Within ωB97M-V/SMD//B3LYP-D4 with no outer waters, the neutral complex [GeF₄(H₂O)₂] in water (singlet with an octahedral ligand arrangement) is found to have a lowest Ge–F Wiberg bond index of 0.56, a WBI_max(Ge–F) of 0.58 and a Ge–OH2 Wiberg bond index of 0.38. Within r2SCAN+rVV10, a free-standing HfO₂ slab (parent phase: monoclinic P21/c, orientation: (-101), cation layers: 8) (35 Å² surface cell, each side modified by 1 × (−3 O, +2 N)) (remark: not checked against measurements) is found to have a ⟨M–O⟩ bond length of 2-coordinated surface O atoms of 1.97 angstrom, a mean QTAIM charge of surface O with 2 nearest-neighbour cations of -1.29 e, a ⟨M–O⟩ bond length of 3-coordinated surface O atoms of 2.08 angstrom and a mean QTAIM charge of surface O with 3 nearest-neighbour cations of -1.30 e. Within CCSD(T)//ωB97X-D3(BJ), CF₃CH₂CHF₂ → CHF₂CH₂ + CF₃ (gas phase) (parent molecule: 1,1,1,3,3-pentafluoropropane) (remark: not checked against measurements) is found to have a ΔE_diss(0 K) of 4.28 eV. CuHf₂Sb₃ (space group P-4m2) (geometry optimized at the r²SCAN level) was studied in GGA-PBEsol, where its mean Fermi velocity v_F equals 5.25 ×10⁵ m/s.